Calculated properties

(2×1)-reconstructed Si(100) surface with one Si–NH₂ and one Si–H per dimer, all Si–NH₂ on the same side of the row, adsorbed product of the step N-H* + Hf(NEtMe)4 → N-Hf(NEtMe)3* + HNEtMe, coverage 0.85 per nm² by r²SCAN on r²SCAN+rVV10 geometries (remark: the product may have lower forms) -> vacuum level with the adsorbate relative to that of the adsorbate-free surface 0.12 eV
(101)-oriented α-cristobalite SiO₂ with a single-silanol surface concentration of 4.9 × 10¹⁴ cm⁻², adsorbed product of the step O-HfCl3* + H2Se → O-HfCl2(SeH)* + HCl (earlier: HfCl4 binds at O-H and loses Cl as HCl), coverage 0.61 per nm² by r²SCAN on r²SCAN+rVV10 geometries (remark: the product may have lower forms) -> vacuum level with the adsorbate relative to that of the adsorbate-free surface 0.46 eV
hydroxylated α-Al₂O₃(0001) (15.3 bridging OH/nm²), adsorbed product of the step O-H* + O-HfCl3* → (O)2HfCl2* + HCl (earlier: HfCl4 binds at O-H and loses Cl as HCl), coverage 0.73 per nm² by r²SCAN on r²SCAN+rVV10 geometries (remark: the product may have lower forms) -> vacuum level with the adsorbate relative to that of the adsorbate-free surface 1.38 eV
β-Si3N4(0001) with 6.0 NH2 and 6.0 NH per nm², adsorbed product of the step N-SiH3* + H → N-SiH2* + H2 (earlier: SiH3(NiPr2) binds at N-H and loses NiPr2 as HNiPr2), coverage 0.67 per nm² by r²SCAN on r²SCAN+rVV10 geometries (remark: the product may have lower forms) -> vacuum level with the adsorbate relative to that of the adsorbate-free surface 0.36 eV
amorphous InGaZnO4 with 6.9 OH per nm², reacted HBr (split into Br (on Ga) and H (on O)), coverage 0.86 per nm² by r²SCAN on r²SCAN+rVV10 geometries (remark: one small patch, and a learned potential made the glass; the surface is metastable, as it has a lower form; other products may be lower) -> vacuum level with the adsorbate relative to that of the adsorbate-free surface 0.37 eV
hydroxylated (-111) surface of monoclinic HfO₂ with 2.3 terminal and 2.3 bridging OH groups per nm², adsorbed product of the step O-H* + Ti(OiPr)4 → O-Ti(OiPr)3* + iPrOH, coverage 0.76 per nm² by r²SCAN on r²SCAN+rVV10 geometries (remark: the product may have lower forms) -> vacuum level with the adsorbate relative to that of the adsorbate-free surface -0.77 eV